Calculated properties

Formula & Symmetry & Case & Theory & Result \\
\hline
Ga$_{4}$AlN$_{2}$As$_{3}$ & No. 160 & +1% biaxial strain in the (0001) plane, other dimensions held & PET-OMat-S (machine-learned potential) & E(ε) − E(0) 1.962 meV atom⁻¹; average in-plane normal stress (+ tensile, − compressive) 1.645 GPa \\
InGa2N3 & I-4m2 & +3% uniaxial strain along [001] & GFN1-xTB (tight binding) & E(ε) − E(0) 3.180 meV atom⁻¹; longitudinal stress in uniaxial tension (+) or compression (−) 2.433 GPa \\
ScGa$_{2}$AlN$_{4}$ & No. 65 & +2% biaxial strain in the (010) plane & PBEsol & E(ε) − E(0) 7.811 meV atom⁻¹; average in-plane normal stress (+ tensile, − compressive) 6.561 GPa \\
Zn$_{3}$In$_{2}$O$_{6}$ & No. 160 & +3% biaxial strain in the (0001) plane & LDA & E(ε) − E(0) 19.13 meV atom⁻¹; average in-plane normal stress (+ tensile, − compressive) 7.689 GPa \\